Computed values

| formula | symmetry | functional | remark | energy of formation [eV/atom] |
|---|---|---|---|---|
| NdNi₄Sn | Cmmm, no. 65 | PBEsol | - | -0.36 |
| CuPt | Pmma, no. 51 | SevenNet-l3i5 (machine-learned potential) | - | -0.12 |
| Hf₅In₂N₃ | R3̄m, no. 166 | WC | doubtful: it includes the strain energy of another functional's geometry | -1.43 |
| Zn₃Al₂O₆ | R3m, no. 160 | vdW-DF-cx | doubtful: it includes the strain energy of another functional's geometry | -2.24 |
| HfTiZr₂O₂ | Cm, no. 8 | MACE-MPA-0 (machine-learned potential) | - | -1.79 |
| Bi₄As₄Se₈TeS₃ | Pm, no. 6 | PET-MAD-S 1.6+D3(BJ) (machine-learned potential) | - | -0.25 |
| V₂Ni | I4/mcm, no. 140 | PBEsol | - | -0.07 |
| RbFeSe₂ | C2/c, no. 15 | SevenNet-0 (machine-learned potential) | - | -0.70 |
| Al5Ga3Sb4As4 | Cm | PBEsol | - | -0.07 |
| Fe₂Rh₅Si | Pbam, no. 55 | BEEF-vdW | - | -0.31 |
| In₂CoSn | F4̄3m, no. 216 | AM05 | doubtful: it includes the strain energy of another functional's geometry | 0.49 |
| SrNi2Ge2 | I4/mmm | PBEsol | - | -0.55 |